Simulation summary

the (110) PdPtMn2 surface (Pmmm) (slab thickness = 4.4 Å) was studied in PBEsol+DMFT (remark: not the ground state), where its calculated band gap equals 0.00 eV. Bi_Sn (next to 4 Ge) in SnSiGe2 (P3m1) (25% Bi-doped) was studied in rev-vdW-DF2, where its density of states within about 0.4 eV of the Fermi energy equals 0.228 states/eV per atom. The (001) surface of Sn3Ge4 (C2/m) (12.8 Å film, hydrogen-capped) was studied in r2SCAN+SOC, where its calculated direct gap E_g,dir equals 0.714 eV. Ag substituting for Pt in PtCu3 (Pm-3m) (1 in 8) was studied in SG4, where its ΔE_sub equals 0.61 eV. Within HSE06, Zr4SeS3 (I4mm) (remark: doubtful: it includes the strain energy of another functional's geometry) is found to have a formation energy of -1.54 eV per atom. Within SOGGA, Fe_Pt in Al2CuPt2 (P4/mbm) (site fraction 1/12) is found to have a density of states within about 0.4 eV of the Fermi energy of 0.287 states/eV per atom. the (110) SnPo surface (F-43m) (slab thickness = 10.2 Å) was studied in HSE06, where its calculated band gap equals 0.98 eV. Within r2SCAN+D4, Zn3CdS2Se2 (R3m) is found to have a calculated largest energy gap near the Fermi level of 1.832 eV and a calculated HOMO-LUMO gap of 1.832 eV. W_Mo (site 2 of 4) in Mo7V (P4/mmm) (site fraction 1/28) was studied in MACE-MPA-0 (machine-learned potential), where its ΔE_sub equals -0.03 eV. P_Ge (site 7 of 7) in Ge7Si5C2 (R3m) (14.3% P-doped) was studied in GFN1-xTB (tight binding), where its density of states within about 0.4 eV of the Fermi energy equals 0.220 states/eV per atom. Within HSE06, the (111) Al2Ir6B surface (Fm-3m) (slab thickness = 13.6 Å) is found to have a calculated band gap of 0.00 eV. Within r2SCAN, Sc_Zr in SnCu2Zr (P6_3/mmc) (site fraction 1/8) is found to have a ΔE_sub of -0.63 eV. Within r2SCAN, Pb_Bi in Bi3Sr5 (P6_3/mcm) (site fraction 1/12) is found to have an a of 9.755 Å, a cell parameter along the c axis of 7.552 Å, a ⟨d_NN⟩ (dopant site, 11-fold coordination) of 3.716 Å and a change in average atomic volume of 0.278 %. Zn2BeMgTe4 (P3m1) was studied in HSE06, where its a equals 4.290 Å, its cell parameter along the c axis equals 14.28 Å, its D_calc equals 4.921 g/cm3, its avg. NN distance r_NN equals 2.598 Å and its minimum interatomic distance equals 2.447 Å. Al3CuTi2 (P3m1) was studied in PBEsol, where its formation energy equals -0.15 eV per atom. Pt_Ag in Ag2AuCa4 (R-3m) (site fraction 1/8) was studied in r2SCAN+D3(BJ)-ATM+SOC, where its density of states within about 0.4 eV of the Fermi energy equals 0.619 states/eV per atom. A neutral Pd-on-Te antisite (next to 3 Pd) in ZrPdTe4 (P-3m1) (24-atom cell, from the pure elements) was studied in rev-vdW-DF2, where its E_f equals 1.28 eV. Fe4CoAl2 (R-3m) was studied in vdW-DF2, where its mean atomic volume equals 12.3 Å3/atom. Within PBEsol, V_S^{×} in HfS2 (Fd-3m) (24-atom simulation cell, S-rich chemical potentials) is found to have an E_f of 3.40 eV. Bi_Si in Ni6SiSb (P4/mmm) (site fraction 1/4) was studied in r2SCAN, where its ΔE_sub equals 3.01 eV. Within r2SCAN, the (100) CrLi2NaO4 surface (I-42m) (slab thickness = 7.5 Å) is found to have a surface energy γ of 0.79 J/m^2. Within PBEsol, a slab cut parallel to the (001) plane of AgCsCl2 (thickness ~11 Å, Na replacing the outermost Ag atoms) is found to have a CBM depth below vacuum of 2.18 eV. V_Pd^{×} (site 6 of 6) in In4CuPd15 (P4/mmm) (periodic cell with 40 atoms) was studied in r2SCAN, where its average outward movement of the atoms coordinating the defect site equals -0.034 Å and its displacement d_max of the most displaced host atom equals 0.057 Å. Within r2SCAN, As_S^{×} (site 2 of 2) in Sc4SiAsS2 (P2/m) (supercell size: 32 atoms, reference: pure elements) is found to have an E_f of 1.18 eV. Within optPBE-vdW, a neutral Zr vacancy in CaZr2Pd9 (P4/mmm) (24-atom cell, from the pure elements) (remark: doubtful: it includes the strain energy of another functional's geometry) is found to have an E_f of 4.71 eV. Within r2SCAN+SOC, the (10-10) SnPd2Y surface (P6_3/mmc) (slab thickness = 7.8 Å) is found to have a density of states within about 0.2 eV of the Fermi energy of 0.690 states/eV per atom. the (001) CuMn2As2O8 surface (P-1) (slab thickness = 18.5 Å) was studied in PET-OMat-S (machine-learned potential), where its surface energy γ equals 0.33 J/m^2. Within r2SCAN+rVV10, a neutral Te vacancy (6-fold site) in a sheet of Bi2Sb2S3Te3 (20-atom cell) is found to have a valence band maximum below the vacuum level of 4.76 eV. Within HSE06, a slab cut parallel to the (001) plane of InLiF3 (~13 Å thick, indexed on the ordered crystal's axes, outermost In replaced by Al) is found to have a calculated band gap of 0.00 eV. the (11-20) InTi4SbN2 surface (P-6m2) (slab thickness = 6.3 Å) was studied in r2SCAN+D3(BJ)-ATM, where its density of states within about 0.2 eV of the Fermi energy equals 0.589 states/eV per atom. Nb3Ti3Ge2Si (P-62m) was studied in PET-OMAD-S (machine-learned potential), where its Voigt–Reuss–Hill shear modulus equals 78.95 GPa, its Young's modulus (Voigt–Reuss–Hill average) equals 202.1 GPa, its elastic constant C11 equals 269.4 GPa, its elastic constant C12 equals 94.18 GPa, its elastic constant C13 equals 114.5 GPa and its elastic constant C33 equals 201.4 GPa. Within rev-vdW-DF2, P substituting for C in HfW2C2 (R-3m) (1 in 14) is found to have a density of states within about 0.4 eV of the Fermi energy of 0.433 states/eV per atom.